Calculated properties

- ordered Nb$_{0.5}$Ta$_{0.5}$C [R$\bar{3}$m], using the HfTaC$_2$ cell parameters: PBEsol mean nearest-neighbor separation 2.254 Å, ⟨d⟩ from the Nb site to its 6 NNs 2.265 Å
- MoTaS2Te2, sheet: PBEsol mean nearest-neighbor separation 2.514 Å, height difference Δz between the highest and lowest atoms 3.365 Å, cell parameter a 3.407 Å, lattice parameter b 5.908 Å, ⟨d⟩ from the Ta site to its 3 NNs 2.418 Å
- manganese indium zinc nitride Mn$_6$InZnN$_2$ [P4/mmm], using the Mn$_6$AgZnN$_2$ cell parameters: LDA mean nearest-neighbor separation 2.018 Å, ⟨d⟩ from the In site to its 12 NNs 2.681 Å
- PdCo3 [R-3m], -2.25% biaxial strain in the (0001) plane, other dimensions held: PBE mean nearest-neighbor separation 2.468 Å, shortest Pd nearest-neighbour distance 2.537 Å, longest Pd–X distance (X = first-shell neighbor) 2.654 Å
- KAlO2 [Fd-3m], on the lattice of RbAlO2: PBEsol mean nearest-neighbor separation 2.141 Å, ⟨d⟩ from the K site to its 20 NNs 3.396 Å
- In$_2$B$_2$P$_3$As [Pmm2], +1.5% (100) biaxial strain, out-of-plane dimension fixed: PBEsol mean nearest-neighbor separation 2.194 Å, shortest In nearest-neighbour distance 2.504 Å, longest In–X distance (X = first-shell neighbor) 2.590 Å
- cubic AlLaO$_3$, +2% (111) biaxial strain, out-of-plane dimension fixed: PBE mean nearest-neighbor separation 2.092 Å, shortest La nearest-neighbour distance 2.719 Å, longest La–X distance (X = first-shell neighbor) 2.755 Å
- zirconium tin sulfide ZrSnS$_4$, freestanding sheet: LDA mean nearest-neighbor separation 2.526 Å, height difference Δz between the highest and lowest atoms 2.916 Å, cell parameter a 3.594 Å, lattice parameter b 6.319 Å, ⟨d⟩ from the Zr site to its 6 NNs 2.544 Å